First-principles data

scalar-relativistic ωB97M-V gives an isolated Si⁰–Os⁰ atom pair (lowest-energy state found, zero impact parameter, as a function of c.m. collision energy) (remark: not checked against measurements; lacks spin-orbit coupling, which matters here) a minimum internuclear distance at a collision energy of 1 eV of 1.669 Å, a minimum internuclear distance at a collision energy of 3 eV of 1.608 Å, a minimum internuclear distance at a collision energy of 10 eV of 1.474 Å, a minimum internuclear distance at a collision energy of 30 eV of 1.282 Å, a minimum internuclear distance at a collision energy of 100 eV of 1.031 Å and a minimum internuclear distance at a collision energy of 300 eV of 0.801 Å.

scalar-relativistic ωB97M-V gives an isolated pair of neutral He and Pd atoms (lowest electronic state found, head-on collision, by centre-of-mass energy) (remark: not checked against measurements) a minimum internuclear distance at a collision energy of 1000 eV of 0.2725 Å and a minimum internuclear distance at a collision energy of 3000 eV of 0.1535 Å.

scalar-relativistic MP2 predicts that an isolated Al⁰–Tc⁰ atom pair (lowest-energy state found, zero impact parameter, as a function of c.m. collision energy) (remark: not checked against measurements; less sure, as one determinant describes the pair poorly) has a minimum internuclear distance at a collision energy of 10 eV of 1.487 Å.

scalar-relativistic MP2 gives an isolated pair of neutral Pt and Hg atoms (lowest electronic state found, head-on collision, by centre-of-mass energy) (remark: not checked against measurements) a minimum internuclear distance at a collision energy of 300 eV of 1.043 Å.

scalar-relativistic MP2 predicts that an isolated F⁰–Pb⁰ atom pair (lowest-energy state found, zero impact parameter, as a function of c.m. collision energy) (remark: not checked against measurements; lacks spin-orbit coupling, which matters here) has a minimum internuclear distance at a collision energy of 1 eV of 1.543 Å, a minimum internuclear distance at a collision energy of 3 eV of 1.494 Å, a minimum internuclear distance at a collision energy of 10 eV of 1.379 Å, a minimum internuclear distance at a collision energy of 30 eV of 1.213 Å and a minimum internuclear distance at a collision energy of 100 eV of 0.977 Å.

scalar-relativistic PBE0 predicts that an isolated pair of neutral S and Te atoms (lowest electronic state found, head-on collision, by centre-of-mass energy) (remark: not checked against measurements) has a minimum internuclear distance at a collision energy of 1000 eV of 0.580 Å.

scalar-relativistic r²SCAN predicts that an isolated pair of neutral O and Os atoms (lowest electronic state found, head-on collision, by centre-of-mass energy) (remark: not checked against measurements) has a minimum internuclear distance at a collision energy of 300 eV of 0.679 Å, a minimum internuclear distance at a collision energy of 1000 eV of 0.4826 Å and a minimum internuclear distance at a collision energy of 3000 eV of 0.3279 Å.

scalar-relativistic ωB97M-V predicts that an isolated V⁰–I⁰ atom pair (lowest-energy state found, zero impact parameter, as a function of c.m. collision energy) (remark: not checked against measurements) has a minimum internuclear distance at a collision energy of 1 eV of 1.947 Å, a minimum internuclear distance at a collision energy of 3 eV of 1.862 Å, a minimum internuclear distance at a collision energy of 10 eV of 1.677 Å, a minimum internuclear distance at a collision energy of 30 eV of 1.437 Å, a minimum internuclear distance at a collision energy of 100 eV of 1.139 Å and a minimum internuclear distance at a collision energy of 300 eV of 0.871 Å.

scalar-relativistic MP2 predicts that an isolated pair of neutral V and Pb atoms (lowest electronic state found, head-on collision, by centre-of-mass energy) (remark: not checked against measurements; lacks spin-orbit coupling, which matters here) has a minimum internuclear distance at a collision energy of 1 eV of 2.015 Å, a minimum internuclear distance at a collision energy of 3 eV of 1.900 Å, a minimum internuclear distance at a collision energy of 30 eV of 1.458 Å and a minimum internuclear distance at a collision energy of 100 eV of 1.157 Å.

scalar-relativistic PBE0 gives an isolated Mn⁰–In⁰ atom pair (lowest-energy state found, zero impact parameter, as a function of c.m. collision energy) (remark: not checked against measurements) a minimum internuclear distance at a collision energy of 1000 eV of 0.609 Å and a minimum internuclear distance at a collision energy of 3000 eV of 0.4317 Å.

scalar-relativistic LDA gives an isolated pair of neutral Ar and Br atoms (lowest electronic state found, head-on collision, by centre-of-mass energy) (remark: not checked against measurements) a minimum internuclear distance at a collision energy of 1 eV of 2.183 Å, a minimum internuclear distance at a collision energy of 3 eV of 1.956 Å, a minimum internuclear distance at a collision energy of 10 eV of 1.651 Å, a minimum internuclear distance at a collision energy of 30 eV of 1.344 Å, a minimum internuclear distance at a collision energy of 100 eV of 1.047 Å and a minimum internuclear distance at a collision energy of 300 eV of 0.776 Å.

scalar-relativistic CCSD(T) predicts that an isolated S⁰–Pb⁰ atom pair (lowest-energy state found, zero impact parameter, as a function of c.m. collision energy) (remark: not checked against measurements; lacks spin-orbit coupling, which matters here) has a minimum internuclear distance at a collision energy of 1 eV of 1.778 Å, a minimum internuclear distance at a collision energy of 3 eV of 1.719 Å, a minimum internuclear distance at a collision energy of 10 eV of 1.585 Å, a minimum internuclear distance at a collision energy of 30 eV of 1.382 Å and a minimum internuclear distance at a collision energy of 100 eV of 1.103 Å.